formula  symmetry  functional  result
V8W3Al  R3m  DFT (r2SCAN)  unscreened free-electron (Drude) plasma energy 2.98 eV; smallest eigenvalue of the unscreened plasma frequency tensor 2.83 eV; lowest plasmon excitation energy 21.07 eV; absorptance averaged over the solar spectrum in the opaque limit 39 %; VLT (10 nm film) 13 %; hyperbolic window width 0.00 eV
ScMgCu4In2  P4/mmm  DFT (r2SCAN)  unscreened free-electron (Drude) plasma energy 4.81 eV; smallest eigenvalue of the unscreened plasma frequency tensor 4.36 eV; lowest plasmon excitation energy 12.83 eV; plasmonic FOM (−Re ε/Im ε) at 633 nm 0.29; absorptance averaged over the solar spectrum in the opaque limit 37 %; VLT (10 nm film) 24 %
La2PdAu3Si4  P-4m2  DFT (r2SCAN)  unscreened free-electron (Drude) plasma energy 4.24 eV; smallest eigenvalue of the unscreened plasma frequency tensor 2.92 eV; lowest plasmon excitation energy 13.72 eV; absorptance averaged over the solar spectrum in the opaque limit 44 %; VLT (10 nm film) 24 %; hyperbolic window width 0.00 eV
Nb10Ge6S  P-31m  DFT (r2SCAN)  unscreened free-electron (Drude) plasma energy 2.80 eV; smallest eigenvalue of the unscreened plasma frequency tensor 2.72 eV; lowest plasmon excitation energy 20.44 eV; plasmonic FOM (−Re ε/Im ε) at 633 nm 0.18; absorptance averaged over the solar spectrum in the opaque limit 40 %; VLT (10 nm film) 24 %
Co2TiGa  P4/mmm  DFT (r2SCAN)  unscreened free-electron (Drude) plasma energy 3.55 eV; lowest plasmon excitation energy 16.76 eV; absorptance averaged over the solar spectrum in the opaque limit 49 %; VLT (10 nm film) 14 %; hyperbolic window width 0.00 eV; mean interband ε″ (800–2500 nm) 14
Ag3Te2  P4mm  r2SCAN+rVV10  unscreened free-electron (Drude) plasma energy 3.44 eV; smallest eigenvalue of the unscreened plasma frequency tensor 2.83 eV; lowest plasmon excitation energy 1.72 eV; energy width of the transparent range above the plasmon 0.00 eV; absorptance averaged over the solar spectrum in the opaque limit 57 %; VLT (10 nm film) 55 %
Ba2AuGaP  P2_1/m  r2SCAN+rVV10  unscreened free-electron (Drude) plasma energy 2.27 eV; smallest eigenvalue of the unscreened plasma frequency tensor 1.47 eV; lowest plasmon excitation energy 10.21 eV; absorptance averaged over the solar spectrum in the opaque limit 60 %; VLT (10 nm film) 46 %; hyperbolic window width 0.48 eV
Au4Al3Sn  Pmm2  DFT (r2SCAN)  unscreened free-electron (Drude) plasma energy 6.83 eV; smallest eigenvalue of the unscreened plasma frequency tensor 5.19 eV; lowest plasmon excitation energy 11.53 eV; plasmonic FOM (−Re ε/Im ε) at 633 nm 0.71; absorptance averaged over the solar spectrum in the opaque limit 24 %; VLT (10 nm film) 18 %
Ti4CrRh3  P4/mmm  DFT (r2SCAN)  unscreened free-electron (Drude) plasma energy 4.08 eV; smallest eigenvalue of the unscreened plasma frequency tensor 2.60 eV; lowest plasmon excitation energy 10.30 eV; absorptance averaged over the solar spectrum in the opaque limit 43 %; VLT (10 nm film) 23 %; hyperbolic window width 0.00 eV
Sc5Mg4Cu  P4/mmm  DFT (r2SCAN)  unscreened free-electron (Drude) plasma energy 3.42 eV; smallest eigenvalue of the unscreened plasma frequency tensor 3.32 eV; lowest plasmon excitation energy 12.06 eV; plasmonic FOM (−Re ε/Im ε) at 633 nm 0.27; absorptance averaged over the solar spectrum in the opaque limit 41 %; VLT (10 nm film) 33 %
TiNb2Zn6  P6/mmm  DFT (r2SCAN)  unscreened free-electron (Drude) plasma energy 3.05 eV; smallest eigenvalue of the unscreened plasma frequency tensor 2.25 eV; lowest plasmon excitation energy 16.34 eV; absorptance averaged over the solar spectrum in the opaque limit 46 %; VLT (10 nm film) 24 %; hyperbolic window width 0.00 eV
Pt8In2P  P4/mmm  DFT (r2SCAN)  unscreened free-electron (Drude) plasma energy 3.13 eV; smallest eigenvalue of the unscreened plasma frequency tensor 2.57 eV; lowest plasmon excitation energy 21.24 eV; plasmonic FOM (−Re ε/Im ε) at 633 nm 0.13; absorptance averaged over the solar spectrum in the opaque limit 39 %; VLT (10 nm film) 15 %
Tm2Os3Ga10  P4/mbm  DFT (r2SCAN)  unscreened free-electron (Drude) plasma energy 1.42 eV; lowest plasmon excitation energy 16.99 eV; absorptance averaged over the solar spectrum in the opaque limit 52 %; VLT (10 nm film) 24 %; hyperbolic window width 0.00 eV; mean interband ε″ (800–2500 nm) 22
Y6ZnSe5  C2/m  DFT (r2SCAN)  unscreened free-electron (Drude) plasma energy 3.39 eV; smallest eigenvalue of the unscreened plasma frequency tensor 3.29 eV; lowest plasmon excitation energy 16.40 eV; plasmonic FOM (−Re ε/Im ε) at 633 nm 0.03; absorptance averaged over the solar spectrum in the opaque limit 55 %; VLT (10 nm film) 52 %
NbRhGa2  P4/mmm  DFT (r2SCAN)  unscreened free-electron (Drude) plasma energy 5.16 eV; smallest eigenvalue of the unscreened plasma frequency tensor 5.03 eV; lowest plasmon excitation energy 18.64 eV; plasmonic FOM (−Re ε/Im ε) at 633 nm 0.03; absorptance averaged over the solar spectrum in the opaque limit 41 %; VLT (10 nm film) 25 %
Rh6IrCu  C2/m  DFT (r2SCAN)  unscreened free-electron (Drude) plasma energy 4.57 eV; smallest eigenvalue of the unscreened plasma frequency tensor 4.47 eV; lowest plasmon excitation energy 8.89 eV; plasmonic FOM (−Re ε/Im ε) at 633 nm 1.1; absorptance averaged over the solar spectrum in the opaque limit 18 %; VLT (10 nm film) 10 %
Sb3Te  R-3m  r2SCAN+rVV10  unscreened free-electron (Drude) plasma energy 9.17 eV; smallest eigenvalue of the unscreened plasma frequency tensor 9.12 eV; lowest plasmon excitation energy 5.34 eV; plasmonic FOM (−Re ε/Im ε) at 633 nm 3.4; absorptance averaged over the solar spectrum in the opaque limit 8 %; VLT (10 nm film) 20 %
Ti4W2Si3C3  C2/c  DFT (r2SCAN)  unscreened free-electron (Drude) plasma energy 3.48 eV; smallest eigenvalue of the unscreened plasma frequency tensor 2.59 eV; lowest plasmon excitation energy 21.80 eV; absorptance averaged over the solar spectrum in the opaque limit 44 %; VLT (10 nm film) 28 %; hyperbolic window width 0.00 eV
Ba2AgAu  Amm2  DFT (r2SCAN)  unscreened free-electron (Drude) plasma energy 3.79 eV; smallest eigenvalue of the unscreened plasma frequency tensor 3.06 eV; lowest plasmon excitation energy 7.27 eV; plasmonic FOM (−Re ε/Im ε) at 633 nm 0.46; absorptance averaged over the solar spectrum in the opaque limit 45 %; VLT (10 nm film) 49 %
Ti2NbGa3  Cmmm  DFT (r2SCAN)  unscreened free-electron (Drude) plasma energy 4.74 eV; smallest eigenvalue of the unscreened plasma frequency tensor 4.65 eV; lowest plasmon excitation energy 16.33 eV; absorptance averaged over the solar spectrum in the opaque limit 44 %; VLT (10 nm film) 28 %; hyperbolic window width 0.00 eV
Zr2NbB6  P6/mmm  DFT (r2SCAN)  unscreened free-electron (Drude) plasma energy 6.56 eV; lowest plasmon excitation energy 21.39 eV; absorptance averaged over the solar spectrum in the opaque limit 40 %; VLT (10 nm film) 29 %; hyperbolic window width 0.00 eV; mean interband ε″ (800–2500 nm) 22
Hf4AlSnC2  P-6m2  DFT (r2SCAN)  unscreened free-electron (Drude) plasma energy 4.26 eV; smallest eigenvalue of the unscreened plasma frequency tensor 3.12 eV; lowest plasmon excitation energy 17.62 eV; absorptance averaged over the solar spectrum in the opaque limit 47 %; VLT (10 nm film) 31 %; hyperbolic window width 0.00 eV
Sc3Bi  I4/mmm  DFT (r2SCAN)  unscreened free-electron (Drude) plasma energy 2.84 eV; smallest eigenvalue of the unscreened plasma frequency tensor 2.17 eV; lowest plasmon excitation energy 14.01 eV; absorptance averaged over the solar spectrum in the opaque limit 49 %; VLT (10 nm film) 29 %; hyperbolic window width 0.00 eV
CaAg6O8  Fm-3m  DFT (r2SCAN)  unscreened free-electron (Drude) plasma energy 2.41 eV; lowest plasmon excitation energy 1.26 eV; energy width of the transparent range above the plasmon 0.00 eV; absorptance averaged over the solar spectrum in the opaque limit 67 %; VLT (10 nm film) 63 %; mean interband ε″ (800–2500 nm) 4.6